{"formula": "GaInZnO4", "sg": "R3m, rhombohedral", "case": "Fe in an interstitial position, orientationally averaged, ordered configuration, 1×10²⁰ cm⁻³ defects in the +3 charge state with 5 unpaired electrons each, without scattering by free carriers", "xc": "r²SCAN + T-matrix and Boltzmann transport", "remark": "this method missed its lab check on dopants that give free carriers; the defect's scattering is probably a little low; leaves out scattering by the defect's spin or reorientation; the real, disordered material conducts heat much less well", "κ_lat(200 K) [W/mK]": 25.4, "κ_lat(400 K) [W/mK]": 12.5, "κ_lat(600 K) [W/mK]": 8.56}
{"formula": "beta-Si3N4", "case": "S-for-N substitution, N position 2c on the triad axis, defect charge +1, n_defect = 1 × 10²⁰ cm⁻³, carrier–phonon scattering omitted, orientation-averaged", "xc": "r²SCAN + T-matrix and Boltzmann transport", "remark": "this method missed its lab check on dopants that give free carriers; the defect's scattering is probably a little low; this method makes the pure crystal's conductivity far too high", "κ_lat(200 K) [W/mK]": 193, "κ_lat(400 K) [W/mK]": 92.1, "κ_lat(600 K) [W/mK]": 61.4}
{"formula": "corundum (Al2O3)", "case": "Ga-for-Al substitution, charge state -2, off-center Ga, free-carrier scattering neglected, defect concentration 1×10²⁰ cm⁻³, directionally averaged", "xc": "HSE06 (partly with r²SCAN force constants) + T-matrix and Boltzmann transport", "remark": "the same calculation in r2SCAN missed its lab check on dopants that give free carriers; the defect's scattering is probably a little low; may not be converged in the phonon mesh", "κ_lat(200 K) [W/mK]": 40.4, "κ_lat(400 K) [W/mK]": 19.4, "κ_lat(600 K) [W/mK]": 13.6}
{"formula": "diamond-cubic Ge", "sg": "Fd-3m, cubic", "case": "Bi substitutional, defects of charge +1 at 1 × 10²⁰ cm⁻³, no scattering by free electrons or holes", "xc": "r²SCAN + T-matrix and Boltzmann transport", "remark": "this method missed its lab check on dopants that give free carriers", "κ_lat(200 K) [W/mK]": 50.4, "κ_lat(400 K) [W/mK]": 28.6, "κ_lat(600 K) [W/mK]": 20.1}
{"formula": "ZB InP", "case": "Sb-for-In substitution, neutral defects at 1e20 cm⁻³", "xc": "PBEsol (partly with r²SCAN force constants) + T-matrix and Boltzmann transport", "remark": "the same calculation in r2SCAN missed its lab check; from a small supercell, whose images affect the defect strongly; the force constants are rough", "κ_lat(200 K) [W/mK]": 20.5, "κ_lat(400 K) [W/mK]": 12.2, "κ_lat(600 K) [W/mK]": 8.49}
{"formula": "wurtzite BeO", "sg": "P63mc", "case": "F on O's site, charge +1, no free-carrier scattering, 1e20 defects/cm³, averaged over directions", "xc": "PBEsol (partly with r²SCAN force constants) + T-matrix and Boltzmann transport", "remark": "the same calculation in r2SCAN missed its lab check on dopants that give free carriers; the defect's scattering is probably a little low", "κ_lat(200 K) [W/mK]": 412, "κ_lat(400 K) [W/mK]": 184, "κ_lat(600 K) [W/mK]": 119}
{"formula": "diamond cubic Si", "sg": "Fd-3m, cubic", "case": "Co substitutional, charge state q = 0, spin S = 1/2, defect density 1×10²⁰ cm⁻³", "xc": "PBEsol (partly with r²SCAN force constants) + T-matrix and Boltzmann transport", "remark": "the same calculation in r2SCAN missed its lab check; leaves out scattering by the defect's spin or reorientation; rough, as its electronic state depends on the k-points", "κ_lat(200 K) [W/mK]": 52.9, "κ_lat(400 K) [W/mK]": 33.6, "κ_lat(600 K) [W/mK]": 25.1}
{"formula": "zinc-blende InAs", "sg": "F-43m", "case": "Sb on In's site, charge +2, no free-carrier scattering, 1e20 defects/cm³", "xc": "HSE06 (partly with r²SCAN force constants) + T-matrix and Boltzmann transport", "remark": "the same calculation in r2SCAN missed its lab check on dopants that give free carriers; the defect's scattering is probably a little low", "κ_lat(200 K) [W/mK]": 33.6, "κ_lat(400 K) [W/mK]": 16.2, "κ_lat(600 K) [W/mK]": 10.3}
{"formula": "4H-SiC", "sg": "P63mc", "case": "Li on Si's site, 4H polytype, quasi-cubic (k) Si site, charge -3, no free-carrier scattering, 1e20 defects/cm³, averaged over directions", "xc": "PBEsol (partly with r²SCAN force constants) + T-matrix and Boltzmann transport", "remark": "the same calculation in r2SCAN missed its lab check on dopants that give free carriers; the defect's scattering is probably a little low", "κ_lat(200 K) [W/mK]": 463, "κ_lat(400 K) [W/mK]": 187, "κ_lat(600 K) [W/mK]": 121}
{"formula": "C", "sg": "Fd-3m, cubic", "case": "F in an interstitial position, defects of charge +1 at 1 × 10²⁰ cm⁻³, no scattering by free electrons or holes", "xc": "PBEsol (partly with r²SCAN force constants) + T-matrix and Boltzmann transport", "remark": "the same calculation in r2SCAN missed its lab check on dopants that give free carriers; from a small supercell, whose images affect the defect strongly; rough, as an atom is too loosely held to be harmonic", "κ_lat(200 K) [W/mK]": 1800, "κ_lat(400 K) [W/mK]": 707, "κ_lat(600 K) [W/mK]": 537}
{"formula": "wurtzite GaN", "sg": "P63mc, hexagonal", "case": "Mn-for-Ga substitution, 1 × 10^20 defects per cm^3, each with charge -1 and 5 unpaired electrons, no scattering by free carriers, mean over crystal directions", "xc": "r²SCAN + T-matrix and Boltzmann transport", "remark": "this method missed its lab check on dopants that give free carriers; the defect's scattering is probably a little low; leaves out scattering by the defect's spin or reorientation", "κ_lat(200 K) [W/mK]": 262, "κ_lat(400 K) [W/mK]": 128, "κ_lat(600 K) [W/mK]": 86.3}
{"formula": "cubic GaSb", "case": "Mg-for-Ga substitution, defects of charge -1 at 1 × 10²⁰ cm⁻³, no scattering by free electrons or holes", "xc": "HSE06 (partly with r²SCAN force constants) + T-matrix and Boltzmann transport", "remark": "the same calculation in r2SCAN missed its lab check on dopants that give free carriers; the defect's scattering is probably a little low", "κ_lat(200 K) [W/mK]": 34.8, "κ_lat(400 K) [W/mK]": 19.8, "κ_lat(600 K) [W/mK]": 13.7}
{"formula": "monoclinic HfO2", "sg": "P21/c", "case": "P on Hf's site, charge +1, P relaxed off the site, no free-carrier scattering, 1e20 defects/cm³, averaged over directions", "xc": "PBEsol (partly with r²SCAN force constants) + T-matrix and Boltzmann transport", "remark": "the same calculation in r2SCAN missed its lab check on dopants that give free carriers; the defect's scattering is probably a little low; the host's anharmonic force constants fit less well than usual", "κ_lat(200 K) [W/mK]": 12.1, "κ_lat(400 K) [W/mK]": 7.08, "κ_lat(600 K) [W/mK]": 5.20}
{"formula": "cubic BN", "case": "Ta-for-B substitution, defects of charge +2 at 1 × 10²⁰ cm⁻³, no scattering by free electrons or holes", "xc": "PBEsol (partly with r²SCAN force constants) + T-matrix and Boltzmann transport", "remark": "the same calculation in r2SCAN missed its lab check on dopants that give free carriers; the defect's scattering is probably a little low; from a small supercell, whose images affect the defect strongly", "κ_lat(200 K) [W/mK]": 259, "κ_lat(400 K) [W/mK]": 247, "κ_lat(600 K) [W/mK]": 226}
{"formula": "MgO", "sg": "Fm-3m", "case": "N on O's site, neutral, 1 unpaired electron, 1e20 defects/cm³", "xc": "PBEsol (partly with r²SCAN force constants) + T-matrix and Boltzmann transport", "remark": "the same calculation in r2SCAN missed its lab check; leaves out scattering by the defect's spin or reorientation; the change in the bonds probably reaches beyond the atoms calculated; sensitive to a small gap between the defect's levels", "κ_lat(200 K) [W/mK]": 67.9, "κ_lat(400 K) [W/mK]": 34.2, "κ_lat(600 K) [W/mK]": 22.0}
{"formula": "β-Ga2O3", "sg": "C2/m, monoclinic", "case": "Fe-for-Ga substitution, octahedral Ga site, charge +2, 3 unpaired electrons, no free-carrier scattering, 1e20 defects/cm³, averaged over directions", "xc": "PBEsol (partly with r²SCAN force constants) + T-matrix and Boltzmann transport", "remark": "the same calculation in r2SCAN missed its lab check on dopants that give free carriers; the defect's scattering is probably a little low; leaves out scattering by the defect's spin or reorientation; the change in the bonds probably reaches beyond the atoms calculated; sensitive to a small gap between the defect's levels", "κ_lat(200 K) [W/mK]": 23.0, "κ_lat(400 K) [W/mK]": 11.0, "κ_lat(600 K) [W/mK]": 7.36}